{"formula": "Ba3CeZrS6", "sg": "R-3c", "xc": "r2SCAN+rVV10", "mean Bader charge (Ba) [e]": 1.48, "mean Bader charge (Ce) [e]": 1.73, "mean Bader charge (Zr) [e]": 1.98, "mean Bader charge (S) [e]": -1.36}